Ir2SnPb in P-6m2, No. 187 was studied in PET-OMat-S (machine-learned potential), where its elastic stiffness c44 equals 79.39 GPa, its Hill-averaged Poisson ratio equals 0.347, its longitudinal sound velocity vl (polycrystalline) equals 3.685 km/s, its isotropic aggregate VS equals 1.784 km/s and its elastic Debye temperature θD equals 217.0 K.
Within PBEsol, rock-salt YN in Fm-3m is found to have a longitudinal sound velocity vl (polycrystalline) of 7.573 km/s, an isotropic aggregate VS of 4.641 km/s and an elastic Debye temperature θD of 628.4 K.
Nb2Ru3Ge2 in R3m was studied in PET-OMat-S (machine-learned potential), where its incompressibility equals 204 GPa.
In8BiSb in P-3m1, No. 164 (1 + 1 superlattice) was studied in vdW-DF3-opt2 (remark: doubtful: differences from other cells or methods may come from unequal k-meshes, smearings or other settings), where its density of states within about 0.4 eV of the Fermi energy equals 0.482 states/eV per atom.
Within PET-OMat-S (machine-learned potential), VWBC in Pmm2 (2 + 2 superlattice) is found to have a formation energy of -0.2 eV/atom.
Within r²SCAN, Pt5Sn in Cmmm, No. 65 is found to have a formation energy of -0.2 eV/atom.
Within LDA, a nanosheet of ordered Sn0.5Ge0.5Te is found to have a computed lowest direct bandgap of 1.031 eV.
PNBrCl in Cm, No. 8 (1 + 1 superlattice) was studied in r2SCAN+D3(BJ), where its hole effective mass (harmonic mean over directions) equals 2.056 m_0.
Within PBEsol, wurtzite HgTe in P63mc, No. 186 is found to have an incompressibility of 42 GPa. Measurements on HgTe (zincblende, F-43m) find a bulk modulus of 43 GPa.
Cu2CrSbTe4 in R-3m, No. 166 (1 + 1 superlattice) was studied in LDA (remark: doubtful: the gap is so narrow that the bands may be crossed or inverted), where its computed E_gap equals 0.1 eV.
Within PBEsol, InSn in P-6m2, No. 187 (1 + 1 superlattice) is found to have a density of states within about 0.4 eV of the Fermi energy of 0.531 states/eV per atom.
Within PBEsol, ordered In0.5Ga0.5P in P3m1, No. 156 (1 + 1 superlattice) is found to have a shear modulus (VRH average) of 39.45 GPa, an isotropic Young's modulus in the Voigt–Reuss–Hill (VRH) scheme of 100.3 GPa, a Hill-averaged Poisson ratio of 0.271, a Vickers hardness predicted by an empirical model of 5.958 GPa, a longitudinal sound velocity vl (polycrystalline) of 5.279 km/s and an isotropic aggregate VS of 2.957 km/s.